formula	system	functional	remark	log10 of the net rate per site in s⁻¹ at 150 °C, for this reaction in the absence of competing ones	log10 of the net rate per site in s⁻¹ at 250 °C, for this reaction in the absence of competing ones	log10 of the net rate per site in s⁻¹ at 350 °C, for this reaction in the absence of competing ones
non-crystalline HfO$_{2}$ with 6.7 surface OH groups per square nanometer	reaction O-H* + Hf(NO3)4 → O-Hf(NO3)3* + HNO3 at a full inhibitor layer of aniline (bound by aniline + OH* → C6H6N* + H2O; 4.2 per nm²), less one molecule per cell,, 1.19 nm² periodic slab, gas held at 10 Pa	transition-state theory on HSE06-D3(BJ)//r²SCAN+rVV10	not checked against measurements; from a constrained structure, not a true saddle; one patch of a glass that a learned potential made; with estimated vibrations	-3.3	-3.4	-3.4